Benchmark for SrAl2 (Imma)

Density: calculated: DFT (PBE) 3.11 g/cm³; r2SCAN meta-GGA 3.12 g/cm³ | experiment: 3.12 g/cm³ (orthorhombic)